First-principles data

Formula	Symmetry	System	Method	Remark	Result
CuGeSe2	#166	-	EV93	-	density of states N(E) averaged over approximately EF ± 0.2 eV 0.556 states/eV per atom
intermetallic Mn5Ga	#65	-	r2SCAN	doubtful	density of states N(E) averaged over approximately EF ± 0.2 eV 0.841 states/eV per atom; spin polarisation in the vicinity of the Fermi level 24.14 %; largest single-site spin moment (m_max) 3.105 Bohr magnetons
intermetallic Nb2VW	#123	-	HSE12s	-	density of states N(E) averaged over approximately EF ± 0.2 eV 1.092 states/eV per atom; average vF 5.357 10⁵ m/s; C11 287.2 GPa; C12 194.9 GPa; C13 181.2 GPa; C33 294.1 GPa
intermetallic LaIrPb2	#63	-	BEEF-vdW	-	density of states N(E) averaged over approximately EF ± 0.2 eV 0.588 states/eV per atom
intermetallic HfTiMoPd	#99	+1.2% (001) biaxial strain	GAM	-	density of states N(E) averaged over approximately EF ± 0.2 eV 0.755 states/eV per atom; average vF 3.588 10⁵ m/s; E(ε) − E(0) 3.730 meV per atom; average in-plane stress (tensile positive) 3.347 GPa
intermetallic Sc4Ni3In	#166	-	AM05	-	density of states N(E) averaged over approximately EF ± 0.2 eV 0.658 states/eV per atom
Pb3ZnSe2Te2	#25	in the Hg3ZnSe2Te2 lattice	PBEsol	-	density of states N(E) averaged over approximately EF ± 0.2 eV 0.453 states/eV per atom
cubic SrVO3	#221	under +2.25% shear between [110] and [001]	vdW-DF2	-	density of states N(E) averaged over approximately EF ± 0.2 eV 0.402 states/eV per atom; spin polarisation in the vicinity of the Fermi level 47.15 %; largest single-site spin moment (m_max) 0.775 Bohr magnetons; E(ε) − E(0) 2.190 meV per atom; shear component of the stress tensor 2.483 GPa
strontium carbide Sr3C	#67	1.5 GPa	PBEsol	-	density of states N(E) averaged over approximately EF ± 0.2 eV 1.073 states/eV per atom
iron titanium silicide Fe4TiSi3	#123	under biaxial strain of +2% in the (001) plane, other dimensions fixed	AM05	-	density of states N(E) averaged over approximately EF ± 0.2 eV 0.285 states/eV per atom
intermetallic Co2Pt2NiAl5	#38	-1.2% strain applied along the [010] axis	r2SCAN	-	density of states N(E) averaged over approximately EF ± 0.2 eV 0.369 states/eV per atom; spin polarisation in the vicinity of the Fermi level -7.89 %
copper nickel oxide CuNiO2	#15	-	AM05+SOC	-	density of states N(E) averaged over approximately EF ± 0.2 eV 0.399 states/eV per atom; largest single-site spin moment (m_max) 0.667 Bohr magnetons; maximum on-site orbital magnetic moment (absolute value) 0.053 Bohr magnetons
SbSe2	#166	-	r2SCAN+D3(BJ)	-	density of states N(E) averaged over approximately EF ± 0.2 eV 0.618 states/eV per atom
manganese telluride MnTe	#194	-2% (0001) biaxial strain	PBEsol	doubtful	density of states N(E) averaged over approximately EF ± 0.2 eV 0.381 states/eV per atom
zirconium tantalum molybdenum carbide ZrTa2Mo2C5	#12	under biaxial strain of +3% in the (100) plane, other dimensions fixed	r2SCAN	-	density of states N(E) averaged over approximately EF ± 0.2 eV 0.222 states/eV per atom; E(ε) − E(0) 40.27 meV per atom; average in-plane stress (tensile positive) 17.65 GPa
niobium vanadium carbide NbV2C2	#166	in the HfV2C2 lattice	optB88-vdW	-	density of states N(E) averaged over approximately EF ± 0.2 eV 0.582 states/eV per atom
intermetallic TaW6Al	#166	-	MS1	-	density of states N(E) averaged over approximately EF ± 0.2 eV 0.595 states/eV per atom
intermetallic Ti3RuZn2	#123	+2% strain applied along the [001] axis	WC	-	density of states N(E) averaged over approximately EF ± 0.2 eV 0.485 states/eV per atom
Ti2HfIr2CoAl2	#115	-	r2SCAN	-	density of states N(E) averaged over approximately EF ± 0.2 eV 0.568 states/eV per atom; GH 76.10 GPa; E_VRH 201.4 GPa; C11 285.4 GPa; C12 137.6 GPa; C13 165.5 GPa
SrMoNO2	#123	-	r2SCAN	-	density of states N(E) averaged over approximately EF ± 0.2 eV 0.219 states/eV per atom
Co2NiGa3	P4/mmm	-1.5% biaxial strain in the (001) plane	PBEsol	-	density of states N(E) averaged over approximately EF ± 0.2 eV 0.474 states/eV per atom; E(ε) − E(0) 1.290 meV per atom; average in-plane stress (tensile positive) -1.265 GPa
ordered Sn0.5Ge0.5	#12	under biaxial strain of -3.6% in the (010) plane, other dimensions fixed	PBEsol	-	density of states N(E) averaged over approximately EF ± 0.2 eV 0.387 states/eV per atom; E(ε) − E(0) 35.01 meV per atom; average in-plane stress (tensile positive) -7.636 GPa
holmium cobalt boride HoCo3B2	#191	-	PBEsol+SOC	doubtful	density of states N(E) averaged over approximately EF ± 0.2 eV 1.138 states/eV per atom
intermetallic Ni3RhPt4	#139	-	PBEsol	-	density of states N(E) averaged over approximately EF ± 0.2 eV 1.524 states/eV per atom; spin polarisation in the vicinity of the Fermi level -44.57 %; largest single-site spin moment (m_max) 0.762 Bohr magnetons
intermetallic ThPb	#166	-	WC	doubtful	density of states N(E) averaged over approximately EF ± 0.2 eV 0.876 states/eV per atom; average vF 4.806 10⁵ m/s
Al4N2AsSb	#25	under biaxial strain of +2% in the (100) plane, other dimensions fixed	optB88-vdW	-	density of states N(E) averaged over approximately EF ± 0.2 eV 0.223 states/eV per atom
β-WB	#63	-0.8% strain applied along the [010] axis	AM05	-	density of states N(E) averaged over approximately EF ± 0.2 eV 0.390 states/eV per atom; average vF 6.630 10⁵ m/s
zinc indium antimonide Zn2InSb2	#139	-1.2% (110) biaxial strain	r2SCAN	-	density of states N(E) averaged over approximately EF ± 0.2 eV 0.314 states/eV per atom; E(ε) − E(0) 0.394 meV per atom; average in-plane stress (tensile positive) -0.222 GPa
Pb4SO3	#215	-	revTPSS	-	density of states N(E) averaged over approximately EF ± 0.2 eV 0.224 states/eV per atom
intermetallic YCuGa	#12	in the YAgGa lattice	HSE12s+SOC	-	density of states N(E) averaged over approximately EF ± 0.2 eV 0.468 states/eV per atom
intermetallic Ir3Fe3Cu2	#65	-	OFR2	-	density of states N(E) averaged over approximately EF ± 0.2 eV 0.876 states/eV per atom; spin polarisation in the vicinity of the Fermi level 10.53 %; largest single-site spin moment (m_max) 2.660 Bohr magnetons
intermetallic Zr8V	#139	under biaxial strain of +3% in the (001) plane, other dimensions fixed	r2SCAN	-	density of states N(E) averaged over approximately EF ± 0.2 eV 1.547 states/eV per atom; average in-plane stress (tensile positive) 5.450 GPa